DFT-PBEsol gives ordered K2NaAs0.5P0.5 (P-6m2) an elastic Debye temperature of 245.1 K.
PET-MAD-S 1.6 (machine-learned potential) gives ordered AlP0.125As0.375Sb0.5 (R3m) an elastic constant C44 of 31.35 GPa, a Poisson's ratio (Hill average) of 0.258, a Vickers hardness (empirical estimate) of 5.169 GPa, a longitudinal speed of sound in a polycrystal of 5.215 km/s, a transverse speed of sound in a polycrystal of 2.979 km/s and an elastic Debye temperature of 333.6 K.